| crystal | symmetry | system | functional | remark | result |
|---|---|---|---|---|---|
| outward B diffusion at Mo(110) | - | 1.8 B atoms/nm², from its most stable site 2.15 to 4.3 Å deep to that up to 2.15 Å deep | BEEF-vdW + harmonic transition-state theory on rescaled rev-vdW-DF2 geometries and vibrations | not checked against measurements | rate constant at 200 °C expressed as log₁₀(k/s⁻¹) 3.6; rate constant at 300 °C expressed as log₁₀(k/s⁻¹) 5.4; rate constant at 400 °C expressed as log₁₀(k/s⁻¹) 6.6 |
| low-density amorphous structure of InGaZnO4 at 5.24 grams per cubic centimetre | - | Zn atom (bonded to 4 O; 3.02 Å from the defect) at an O vacancy holding one H (charge -1; as H on metal; the missing O was bonded to 2 Ga and 1 Zn; nearest metals Ga at 1.4 Å, Ga at 1.4 Å, Zn at 1.9 Å, Ga at 3.8 Å and In at 3.8 Å) | LAK on r2SCAN geometries | such values missed their lab check; a learned potential made the glass; metals trap two of the electrons, and in HSE06 such forms are almost never as stable as charge +1; the sign means little, as η is near 1 | ⁶⁷Zn quadrupole coupling C_Q (eQV_zz/h) 24.3 MHz |
| Ge–H bond-breaking reaction between NH3 and the GeH(GeH3)2–H cluster model of Ge in water | - | 3 further explicit waters, etchant at 1 mol/L, direct path with no adduct | r2SCAN-D4/SMD//B3LYP-D4 | this method missed its lab check; the change with temperature is unreliable; ωB97M-V's barriers for Ge and SiGe are far above those from measured etch rates | log10(k_Eyring/s⁻¹) per bond at 80 °C with 1 mol/L etchant -14.1 |
| Ta in place of one Ti atom 4.2 Å below the Al-terminated γ-TiAl(110) surface | - | indices of the four-atom cell | rev-vdW-DF2 | this method missed its lab check on pure metals | energy to replace one titanium atom with tantalum using the elemental solids as reservoirs 0.32 eV |
| P21/c monoclinic phase of Hf0.5Zr0.5O2 with Y dopants on 6.25% of cation sites and Ta co-dopants on 6.25% | - | clamped to the polar phase's (001) plane at +2% biaxial strain, in its own lowest orientation, one quasi-random Hf14Zr14Y2Ta2O64 cell | PBEsol | not checked against measurements | orientationally averaged static dielectric constant, clamped cell 19.8; static out-of-plane κ at fixed strain, long and twofold axes in the film plane 22.7; ⟨ε∞⟩ 5.12; lowest principal static κ at fixed strain 16.5; middle eigenvalue of the static dielectric tensor at fixed strain 20.1; ε_max^S (static, largest principal value) 22.7 |
| Sn/θ-TaN(0001) (single adatom, clean Ta-terminated surface) | - | unreacted with the surface | PBEsol | the same calculation in r2SCAN+rVV10 missed its lab check; the program warned about an electronic state | adatom binding energy Eb, free-atom reference (positive = bound) 4.77 eV |
| TaN(001)/a-HfO2/TaN(001) stack with 4.8 extra O atoms per nm² | - | Ta atom (bonded to 5 N at 2.22 to 2.29 Å; 4.5 Å into the electrode from the electrode's outer plane) in a stack | r2SCAN | one small model of the interface; the stack has a lower, rebuilt form | Bader partial charge q of tantalum (ground state) 1.46 e |
| cyclo[CCHCHCHCH] on Ru/Si-terminated RuSi(110) in the CsCl structure type | - | - | rev-vdW-DF2 | - | closest C(ads)–Si(surf) contact 1.86 Å; closest C(ads)–Ru(surf) contact 2.26 Å; largest C-C bond length inside the adsorbate 1.46 Å; length of the C–H bond in the adsorbed state 1.09 Å |
| amorphous SiO2 surface bearing 4.1 OH groups per nm² | - | reaction O-H* + Hf(NMe2)4 → O-Hf(NMe2)3* + HNMe2 (Hf(NMe2)4 = tetrakis(dimethylamido)hafnium) at a full inhibitor layer of butyl(dimethylamino)dimethylsilane (bound by SiMe2(nBu)(NMe2) + H* → SiC6H15* + C2H7N; 2.1 per nm²), 1.45 nm² cell, gas at 10 Pa | transition-state theory on rev-vdW-DF2//r2SCAN+rVV10 | not checked against measurements; from a constrained structure, not a true saddle; one patch of a glass that a learned potential made; the slab has a lower form; the true top may be higher; with estimated vibrations | Arrhenius activation energy Ea with the adsorbed state as initial state, T = 250 °C 1.27 eV; log k (base 10, k in s⁻¹) for the surface reaction from the adsorbed state at 250 °C -2.4; lg(k_rev/s⁻¹), T = 250 °C 2.1; log10 of the reactive uptake coefficient at 250 °C -14.9 |
| c-Si | - | B-vacancy complex (B_{Si}–V_{Si}), net spin 1 μB at charge 0 and 2 μB at charge -1 | HSE06 | the spin is unsure; such energies were too low in their lab check | classical (Franck-Condon) emission energy for radiative electron capture at charge 0 0.13 eV; vertical photoionization energy for electron emission from charge state -1 0.59 eV; photon energy of vertical emission on hole capture at charge -1, if radiative 0.55 eV; vertical valence-band-to-defect transition energy, initial charge 0 1.01 eV |
| 4H-SiC (space group P6₃mc) in which P replaces 2.78% of the C atoms (1.3×10²¹ cm⁻³) | - | periodic array of neutral dopants, site beside 4 Si (hexagonal), at the undoped r2SCAN lattice, site symmetry 3m, no spin-orbit coupling | LAK on r2SCAN geometries | not checked against measurements | calculated forbidden energy gap of the dopant-free host 3.008 eV |
| beta-Si3N4 | P63/m, hexagonal | Ti on the Si site (Ti_{Si}), charge -1, spin 1/2, about Cs symmetry, nucleus: Si with 4 N at 1.73 to 1.74 Å, 4.58 Å from the atom with the most spin | HSE06 | the isotropic part lacks core polarization | ²⁹Si HFC Axx (principal value of smallest magnitude) -5.82 MHz; intermediate-magnitude principal value of the ²⁹Si hyperfine tensor -5.98 MHz; ²⁹Si HF tensor principal value Aii (largest in magnitude) -7.37 MHz |
| bare, unpassivated (-111) surface of the monoclinic polymorph of ZrO2 | - | surface Zr atom (bonded to 6 O, and to O of the adsorbate; 0.8 Å below the adsorbate-free surface's top heavy atom; one of 2 alike) beside intact adsorbed acetic acid, coverage 0.75 per nm² | r2SCAN ΔSCF on r2SCAN+rVV10 geometries | its lab check passed, but had no case like this; at best metastable, as a reacted form is lower; less sure for a transition metal in a compound | Zr 3d5/2 relative binding energy (substrate line set to zero) -0.09 eV; initial-state contribution to the Zr 3d5/2 core-level shift relative to the substrate peak -0.27 eV; Zr 3d5/2 XPS shift due to final-state effects, measured from the substrate's own peak 0.18 eV |
| amorphous Ga2O3 | - | O atom (bonded to 3 Ga; 2.76 Å from the defect) at an O vacancy holding one H (charge +1; as H on metal; the missing O was bonded to 3 Ga; nearest metals Ga at 1.7 Å, Ga at 2.0 Å, Ga at 2.0 Å, Ga at 2.9 Å and Ga at 3.1 Å) | r2SCAN | not checked against measurements; a learned potential made the glass; without the cell's charged background, about 0.2 eV higher per unit of positive charge; with the core hole its sign may differ | O 1s binding energy shift without final-state effects, relative to the O average in the defect-free film -0.40 eV; initial-state ΔBE(O 1s) vs. the same atom without the defect 0.12 eV |
| single In atom on a suspended 1T-PtSe2 monolayer containing a single Pt vacancy | - | - | rev-vdW-DF2 on r2SCAN+rVV10 geometries | the same calculation in r2SCAN+rVV10 missed its lab check; a much deeper state that heals the lattice may be missing; a lower state that displaces an atom of the sheet isn't counted | binding energy at the most stable site, relative to the free atom (positive = bound) 2.61 eV; energy at the most stable site relative to an adatom on the pristine sheet -0.94 eV |
| gas-phase negative ion formation via e⁻ + WH2F4 → WH2F3⁻ + F | - | - | B2GP-PLYP-D3(BJ)//ωB97X-D3(BJ) | not checked against measurements; a ground state's spin is unsure | thermochemical onset at 0 K 2.74 eV |